Compound & Symmetry & Theory & Mean Bader basin volume V_Bader of Ni [Å^3] & Mean Bader basin volume V_Bader of Au [Å^3] & Mean Bader basin volume V_Bader of Sb [Å^3] \\
\hline
NiAuSb2 (nickel gold antimonide) & P-3m1 & r2SCAN meta-GGA & 12.9 & 22.6 & 23.0 \\